Computed values

[DFT (r2SCAN)] amorphous In-Ga-Zn oxide (In:Ga:Zn = 1:4:1), O atom (bonded to 2 Ga and 1 Zn; 3.05 Å from the defect) at interstitial H (charge +1; as a hydroxyl; nearest metals Zn at 2.5 Å, Ga at 2.5 Å, Ga at 2.6 Å, Zn at 2.6 Å and Ga at 2.7 Å) (remark: such values missed their lab check; a learned potential made the glass): electric quadrupole coupling constant C_Q of the O-17 nucleus = 5.76 MHz, EFG tensor asymmetry = 0.46
[LAK on r2SCAN geometries] amorphous In-Ga oxide (In:Ga = 3:1), O atom (bonded to 3 In and 1 Ga; to 2 In and 1 Ga without the defect; 2.56 Å from the defect) at an O vacancy holding two H (charge +2; as one H on metal and a hydroxyl; the missing O was bonded to 3 In and 1 Ga; nearest metals Ga at 2.0 Å, In at 2.1 Å, In at 2.2 Å, In at 2.4 Å and In at 3.6 Å) (remark: such values missed their lab check; a learned potential made the glass): electric quadrupole coupling constant C_Q of the O-17 nucleus = 2.80 MHz
[LAK on r2SCAN geometries] In-Ga-Zn oxide (amorphous, 3:2:1 metal atomic ratio), O atom (bonded to 1 In and 2 Ga at 1.86 to 2.15 Å), pristine, quenched model 8 (remark: such values missed their lab check; a learned potential made the glass): electric quadrupole coupling constant C_Q of the O-17 nucleus = 5.61 MHz
[HSE06 on r2SCAN geometries] amorphous InZnO_x (In/Zn = 1/2), O atom (bonded to 2 In and 2 Zn; 3.33 Å from the defect) at an O vacancy holding one H (charge -1; as H on metal; the missing O was bonded to 5 Zn; nearest metals Zn at 1.8 Å, Zn at 1.9 Å, Zn at 2.1 Å, Zn at 2.2 Å and Zn at 2.3 Å) (remark: such values missed their lab check; a learned potential made the glass; it may ionize in a larger cell; metals trap two of the electrons, and in HSE06 such forms are almost never as stable as charge +1): electric quadrupole coupling constant C_Q of the O-17 nucleus = 0.92 MHz
[HSE06 on r2SCAN geometries] amorphous GaZnO_x (Ga/Zn = 5/1), O atom (bonded to 2 Ga and 1 Zn; 3.46 Å from the defect) at an O vacancy (charge 0; the missing O was bonded to 1 Ga and 2 Zn; nearest metals Ga at 1.5 Å, Zn at 1.6 Å, Zn at 2.5 Å, Ga at 3.2 Å and Ga at 3.5 Å) (remark: such values missed their lab check; a learned potential made the glass): electric quadrupole coupling constant C_Q of the O-17 nucleus = 5.10 MHz
[r2SCAN with semicore states] amorphous In2O3, O atom (bonded to 3 In at 2.03 to 2.24 Å), pristine, quenched model 6 (remark: such values missed their lab check; a learned potential made the glass): electric quadrupole coupling constant C_Q of the O-17 nucleus = -5.05 MHz
[r2SCAN with semicore states] amorphous In-Ga-Zn oxide (In:Ga:Zn = 10:1:1), O atom (bonded to 4 In at 2.13 to 2.35 Å), defect-free, quenched sample 6 (remark: such values missed their lab check; a learned potential made the glass; the sign means little, as η is near 1): electric quadrupole coupling constant C_Q of the O-17 nucleus = -3.57 MHz
[HSE06 on r2SCAN geometries] amorphous GaZnO_x (Ga/Zn = 2/1), O atom (bonded to 1 Ga and 2 Zn; 2.85 Å from the defect) at interstitial H (charge -1; as H on metal; nearest metals Zn at 1.7 Å, Zn at 1.7 Å, Ga at 2.5 Å, Ga at 3.1 Å and Ga at 3.3 Å) (remark: such values missed their lab check; a learned potential made the glass; usually not the lowest form at this charge; includes a lasting rearrangement of the glass): electric quadrupole coupling constant C_Q of the O-17 nucleus = 5.15 MHz
[DFT (r2SCAN)] In-Ga-Zn oxide (amorphous, 5:1:6 metal atomic ratio), O atom (bonded to 4 Zn; 2.83 Å from the defect) at interstitial H (charge -1; as a hydroxyl; nearest metals Zn at 2.3 Å, Zn at 2.4 Å, Zn at 2.5 Å, In at 2.5 Å and Zn at 2.8 Å) (remark: such values missed their lab check; a learned potential made the glass; it may ionize in a larger cell; metals trap two of the electrons, and in HSE06 such forms are almost never as stable as charge +1; the sign means little, as η is near 1): electric quadrupole coupling constant C_Q of the O-17 nucleus = -1.92 MHz, EFG tensor asymmetry = 0.92
[HSE06 on r2SCAN geometries] amorphous InGaO_x (In/Ga = 1/5), O atom (bonded to 3 Ga; to 2 Ga without the defect; 3.92 Å from the defect) at interstitial H (charge -1; as a hydroxyl; nearest metals Ga at 2.2 Å, Ga at 2.3 Å, Ga at 2.3 Å, Ga at 2.6 Å and Ga at 2.7 Å) (remark: such values missed their lab check; a learned potential made the glass; metals trap two of the electrons, and in HSE06 such forms are almost never as stable as charge +1; includes a lasting rearrangement of the glass): electric quadrupole coupling constant C_Q of the O-17 nucleus = 5.85 MHz
[DFT (r2SCAN)] In-Ga-Zn oxide (amorphous, 2:3:1 metal atomic ratio), O atom (bonded to 1 In and 2 Ga; 3.24 Å from the defect) at an O vacancy (charge 0; the missing O was bonded to 1 In, 1 Ga and 1 Zn; nearest metals In at 1.8 Å, Ga at 2.0 Å, Zn at 2.2 Å, In at 3.3 Å and In at 3.5 Å) (remark: such values missed their lab check; a learned potential made the glass; includes a lasting rearrangement of the glass): electric quadrupole coupling constant C_Q of the O-17 nucleus = 5.25 MHz, EFG tensor asymmetry = 0.04
[HSE06 on r2SCAN geometries] amorphous InGaO_x (In/Ga = 1/2), O atom (bonded to 2 In and 1 Ga; 3.40 Å from the defect) at an O vacancy (charge 0; the missing O was bonded to 2 In and 2 Ga; nearest metals In at 1.8 Å, Ga at 2.1 Å, Ga at 2.1 Å, In at 2.6 Å and Ga at 3.3 Å) (remark: such values missed their lab check; a learned potential made the glass): electric quadrupole coupling constant C_Q of the O-17 nucleus = 5.96 MHz
[HSE06 on r2SCAN geometries] a-InGaZnO4 (cooling rate 270 K/ps), O atom (bonded to 1 In, 1 Ga and 2 Zn; 3.09 Å from the defect) at an O vacancy holding one H (charge -1; as H on metal; the missing O was bonded to 1 In, 1 Ga and 2 Zn; nearest metals Ga at 1.7 Å, Zn at 1.9 Å, In at 2.1 Å, Zn at 2.2 Å and Zn at 3.4 Å) (remark: such values missed their lab check; a learned potential made the glass; metals trap two of the electrons, and in HSE06 such forms are almost never as stable as charge +1): electric quadrupole coupling constant C_Q of the O-17 nucleus = 4.08 MHz
[HSE06 on r2SCAN geometries] amorphous InZnO_x (In/Zn = 2/1), O atom (bonded to 1 In and 3 Zn; 2.63 Å from the defect) at an O vacancy with one H 3.3 Å away (charge -1; as H on metal; the missing O was bonded to 3 In and 1 Zn; the metals nearest to the vacant site are In at 1.8 Å, In at 1.9 Å, In at 2.0 Å, In at 3.4 Å and In at 3.5 Å) (remark: such values missed their lab check; a learned potential made the glass; metals trap two of the electrons, and in HSE06 such forms are almost never as stable as charge +1): electric quadrupole coupling constant C_Q of the O-17 nucleus = 1.85 MHz
[HSE06 on r2SCAN geometries] amorphous Ga-Zn oxide (Ga:Zn = 1:5), O atom (bonded to 4 Zn; to 5 Zn without the defect; 3.18 Å from the defect) at an O vacancy holding one H (charge +1; as H on metal; the missing O was bonded to 1 Ga and 2 Zn; nearest metals Zn at 1.7 Å, Zn at 1.9 Å, Ga at 2.4 Å, Zn at 2.8 Å and Zn at 2.8 Å) (remark: such values missed their lab check; a learned potential made the glass): electric quadrupole coupling constant C_Q of the O-17 nucleus = 4.55 MHz
[HSE06 on r2SCAN geometries] amorphous Ga2O3, O atom (bonded to 3 Ga; 3.00 Å from the defect) at interstitial H (charge -1; as H on metal; nearest metals Ga at 1.7 Å, Ga at 1.9 Å, Ga at 2.8 Å, Ga at 3.2 Å and Ga at 3.3 Å) (remark: such values missed their lab check; a learned potential made the glass; usually not the lowest form at this charge): electric quadrupole coupling constant C_Q of the O-17 nucleus = 6.02 MHz